Calculated properties

r²SCAN run on cubic Ag in No. 225, tensile axis ∥ [211], all other σij = 0 (remark: past the first instability in r2SCAN) finished: lowest phonon frequency (over a small supercell's wavevectors without the translations, negative if imaginary, at 10% tensile strain) = 0.72 THz, lowest phonon frequency (over a small supercell's wavevectors without the translations, negative if imaginary, at 15% tensile strain) = -0.91 THz
r²SCAN run on Pd2Si in P-62m, Fe2P-type structure, in tension along [10-10], other stresses relaxed (remark: past the first instability in r2SCAN) finished: lowest phonon frequency (over a small supercell's wavevectors without the translations, negative if imaginary, at 5% tensile strain) = -0.57 THz, lowest phonon frequency (over a small supercell's wavevectors without the translations, negative if imaginary, at 7.5% tensile strain) = -0.99 THz, lowest phonon frequency (over a small supercell's wavevectors without the translations, negative if imaginary, at 12.5% tensile strain) = -0.89 THz, lowest phonon frequency (over a small supercell's wavevectors without the translations, negative if imaginary, at 20% tensile strain) = -0.55 THz, lowest phonon frequency (over a small supercell's wavevectors without the translations, negative if imaginary, at 30% tensile strain) = -1.33 THz, lowest phonon frequency (over a small supercell's wavevectors without the translations, negative if imaginary, at 47.5% tensile strain) = -1.88 THz
r²SCAN run on cubic SrF2 in No. 225, fluorite structure, uniaxial tension along [100], all other stress components relaxed (remark: past the first instability in r2SCAN) finished: lowest phonon frequency (over a small supercell's wavevectors without the translations, negative if imaginary, at 17.5% tensile strain) = -2.16 THz, lowest phonon frequency (over a small supercell's wavevectors without the translations, negative if imaginary, at 27.5% tensile strain) = -5.16 THz, lowest phonon frequency (over a small supercell's wavevectors without the translations, negative if imaginary, at 42.5% tensile strain) = -7.34 THz
r²SCAN run on hexagonal WC in No. 187, WC prototype, [10-10] compression, all other stresses zero finished: lowest phonon frequency (over a small supercell's wavevectors without the translations, negative if imaginary, at 10% compressive strain) = 5.02 THz, lowest phonon frequency (over a small supercell's wavevectors without the translations, negative if imaginary, at 14% compressive strain) = 4.78 THz